Computed values

## Y$_6$Si$_2$Bi (Immm, no. 71)
r2SCAN meta-GGA results
yttrium 4d occupation number per atom: 2.1
occupied Y 4d band center relative to the Fermi level: -1.63 eV
silicon 3p occupation number per atom: 3.1
occupied Si 3p band center relative to the Fermi level: -2.71 eV
bismuth 6s occupation number per atom: 1.6
occupied Bi 6s band center relative to the Fermi level: -11.56 eV

## ScPdCuZn (F-43m, no. 216)
r2SCAN meta-GGA results
scandium 3d occupation number per atom: 2.0
occupied Sc 3d band center relative to the Fermi level: -2.41 eV
palladium 4d occupation number per atom: 9.4
occupied Pd 4d band center relative to the Fermi level: -3.51 eV
copper 3d occupation number per atom: 9.7
occupied Cu 3d band center relative to the Fermi level: -3.25 eV

## K$_3$CuNi$_2$F$_9$ (C2/m, no. 12)
r²SCAN+U results
potassium 3p occupation number per atom: 6.0
potassium 3p band centre (filled states only, valence band top at zero): -11.13 eV
copper 3d occupation number per atom: 9.1
copper 3d band centre (filled states only, valence band top at zero): -3.38 eV
nickel 3d occupation number per atom: 8.1
nickel 3d band centre (filled states only, valence band top at zero): -2.21 eV

## Sr$_4$SnBi (P4/mmm, no. 123)
r2SCAN meta-GGA results
bismuth 6p occupation number per atom: 4.9
occupied Bi 6p band center relative to the Fermi level: -2.68 eV

## C$_4$H$_5$LiO$_2$ (C2/c, no. 15)
r²SCAN+rVV10 results
hydrogen 1s occupation number per atom: 0.7
hydrogen 1s band centre (filled states only, valence band top at zero): -4.59 eV
carbon 2p occupation number per atom: 2.7
carbon 2p band centre (filled states only, valence band top at zero): -4.27 eV
oxygen 2p occupation number per atom: 4.8
oxygen 2p band centre (filled states only, valence band top at zero): -2.67 eV

## Rb₂BaMnI₆ (R3̄)
r²SCAN+U+rVV10 results
iodine 5p occupation number per atom: 5.7
iodine 5p band centre (filled states only, valence band top at zero): -1.04 eV

## C6H18Si2Te (C2/c)
r²SCAN+rVV10 results
silicon 3p occupation number per atom: 2.0
carbon 2p occupation number per atom: 3.7
carbon 2p band centre (filled states only, valence band top at zero): -4.55 eV
hydrogen 1s occupation number per atom: 0.6
hydrogen 1s band centre (filled states only, valence band top at zero): -4.94 eV
tellurium 5s occupation number per atom: 1.8

## SbF$_3$ (P2$_1$2$_1$2$_1$, no. 19)
r2SCAN meta-GGA results
antimony 5s occupation number per atom: 1.7
antimony 5s band centre (filled states only, valence band top at zero): -4.80 eV
antimony 5p occupation number per atom: 1.1
antimony 5p band centre (filled states only, valence band top at zero): -3.45 eV
fluorine 2p occupation number per atom: 5.6
fluorine 2p band centre (filled states only, valence band top at zero): -3.19 eV

## Ca$_3$NiZn$_3$ (C2/m, no. 12)
r2SCAN meta-GGA results
nickel 3d occupation number per atom: 9.2
occupied Ni 3d band center relative to the Fermi level: -1.55 eV
zinc 3d occupation number per atom: 10
occupied Zn 3d band center relative to the Fermi level: -7.31 eV

## InPO$_4$·H$_2$O (P-1, no. 2)
r2SCAN meta-GGA results
phosphorus 3p occupation number per atom: 1.0
phosphorus 3p band centre (filled states only, valence band top at zero): -4.69 eV
oxygen 2p occupation number per atom: 5.0
oxygen 2p band centre (filled states only, valence band top at zero): -2.71 eV

## Y$_5$Sc$_5$Sn$_6$ (Amm2, no. 38)
r2SCAN meta-GGA results
yttrium 4d occupation number per atom: 2.1
occupied Y 4d band center relative to the Fermi level: -1.55 eV
scandium 3d occupation number per atom: 1.8
occupied Sc 3d band center relative to the Fermi level: -1.51 eV
tin 5s occupation number per atom: 1.4
occupied Sn 5s band center relative to the Fermi level: -7.59 eV

## Rh$_5$Al$_2$As (Pbam, no. 55)
r2SCAN meta-GGA results
rhodium 4d occupation number per atom: 8.4
occupied Rh 4d band center relative to the Fermi level: -2.86 eV
aluminum 3p occupation number per atom: 2.0
occupied Al 3p band center relative to the Fermi level: -4.17 eV
arsenic 4s occupation number per atom: 1.5
occupied As 4s band center relative to the Fermi level: -12.90 eV

## Pt$_2$Ag$_4$Au$_5$ (C2/m, no. 12)
r2SCAN meta-GGA results
platinum 5d occupation number per atom: 9.1
occupied Pt 5d band center relative to the Fermi level: -2.64 eV
silver 4d occupation number per atom: 9.9
occupied Ag 4d band center relative to the Fermi level: -4.62 eV
gold 5d occupation number per atom: 9.8
occupied Au 5d band center relative to the Fermi level: -4.33 eV

## ZrSnS$_3$ (P2$_1$/m, no. 11)
r²SCAN+rVV10 results
zirconium 4d occupation number per atom: 2.6
tin 5s occupation number per atom: 1.8
tin 5s band centre (filled states only, valence band top at zero): -5.86 eV
tin 5p occupation number per atom: 1.7
sulfur 3p occupation number per atom: 4.6
sulfur 3p band centre (filled states only, valence band top at zero): -3.52 eV

## orthorhombic IrSi
r2SCAN meta-GGA results
iridium 5d occupation number per atom: 8.1
occupied Ir 5d band center relative to the Fermi level: -3.51 eV
silicon 3p occupation number per atom: 2.7
occupied Si 3p band center relative to the Fermi level: -4.77 eV

## BaRh$_2$Sb (R-3m, no. 166)
r²SCAN+rVV10 results
barium 5p occupation number per atom: 6.0
occupied Ba 5p band center relative to the Fermi level: -13.53 eV
rhodium 4d occupation number per atom: 8.7
occupied Rh 4d band center relative to the Fermi level: -2.13 eV
antimony 5s occupation number per atom: 1.6
occupied Sb 5s band center relative to the Fermi level: -10.29 eV

## La$_3$Pd$_4$Ga$_2$ (C2/m, no. 12)
r2SCAN meta-GGA results
lanthanum 5d occupation number per atom: 2.0
occupied La 5d band center relative to the Fermi level: -2.30 eV
lanthanum 4f occupation number per atom: 0.2
occupied La 4f band center relative to the Fermi level: -2.01 eV
palladium 4d occupation number per atom: 9.2
occupied Pd 4d band center relative to the Fermi level: -3.21 eV

## Tl3Ca2CeSe6 (C2/m)
r²SCAN+rVV10 results
thallium 6s occupation number per atom: 1.8
occupied Tl 6s band center relative to the Fermi level: -4.07 eV
thallium 6p occupation number per atom: 1.0
cerium 5d occupation number per atom: 2.2
cerium 4f occupation number per atom: 1.0
occupied Ce 4f band center relative to the Fermi level: -0.78 eV

## C$_{16}$H$_{15}$NOS (P1, no. 1)
r²SCAN+rVV10 results
nitrogen 2p occupation number per atom: 3.5
nitrogen 2p band centre (filled states only, valence band top at zero): -4.11 eV
sulfur 3p occupation number per atom: 3.7
sulfur 3p band centre (filled states only, valence band top at zero): -3.96 eV

## Ti2NiPdCu2Al2 (P-4m2)
r2SCAN meta-GGA results
titanium 3d occupation number per atom: 3.0
occupied Ti 3d band center relative to the Fermi level: -2.14 eV
nickel 3d occupation number per atom: 8.8
occupied Ni 3d band center relative to the Fermi level: -2.22 eV
palladium 4d occupation number per atom: 9.2
occupied Pd 4d band center relative to the Fermi level: -4.13 eV

## KTl$_3$In$_2$I$_6$ (C2/m, no. 12)
r²SCAN+rVV10 results
potassium 3p occupation number per atom: 6.0
potassium 3p band centre (filled states only, valence band top at zero): -13.71 eV
thallium 6s occupation number per atom: 2.0
thallium 6s band centre (filled states only, valence band top at zero): -4.62 eV
thallium 6p occupation number per atom: 0.9
indium 5s occupation number per atom: 1.9

## MoRh$_5$Zn$_4$ (P4/mmm, no. 123)
r2SCAN meta-GGA results
molybdenum 4d occupation number per atom: 5.0
occupied Mo 4d band center relative to the Fermi level: -2.77 eV
rhodium 4d occupation number per atom: 8.6
occupied Rh 4d band center relative to the Fermi level: -2.33 eV
zinc 3d occupation number per atom: 10
occupied Zn 3d band center relative to the Fermi level: -6.86 eV

## Hf$_2$ON$_2$ (P1, no. 1)
r2SCAN meta-GGA results
hafnium 5d occupation number per atom: 1.9
hafnium 5d band centre (filled states only, valence band top at zero): -3.42 eV
oxygen 2p occupation number per atom: 5.0
oxygen 2p band centre (filled states only, valence band top at zero): -4.22 eV
nitrogen 2p occupation number per atom: 4.2
nitrogen 2p band centre (filled states only, valence band top at zero): -2.27 eV

## FeAuAl$_2$ (P4/mmm, no. 123)
r2SCAN meta-GGA results
iron 3d occupation number per atom: 7.0
occupied Fe 3d band center relative to the Fermi level: -2.19 eV
gold 5d occupation number per atom: 9.6
occupied Au 5d band center relative to the Fermi level: -6.44 eV
aluminum 3p occupation number per atom: 2.4
occupied Al 3p band center relative to the Fermi level: -4.61 eV